Calculated properties

At the LAK on r2SCAN geometries level, a Zn atom (bonded to 4 O; 3.59 Å from the defect) at interstitial H (charge -1; as H on metal; nearest metals In at 1.7 Å, In at 3.0 Å, Ga at 3.2 Å, In at 3.3 Å and Zn at 3.6 Å) in amorphous InGaZnO4 of low density (4.75 g/cm³) (remark: such values missed their lab check; a learned potential made the glass; usually not the lowest form at this charge) shows an electric quadrupole interaction constant C_Q(⁶⁷Zn) of -16.9 MHz.